First-principles data

compound; symmetry; method; result
ScSrLiF6; P-31c; DFT-r2SCAN; "nearest neighbours (Sc–F) 2.01 Å; nearest neighbours (Li–F) 2.03 Å; nearest neighbours (Sr–F) 2.44 Å"
TaPuCsO6; Imma; r²SCAN+U; "nearest neighbours (Ta–O) 1.95 Å; nearest neighbours (Pu–O) 2.04 Å; nearest neighbours (Cs–O) 3.29 Å"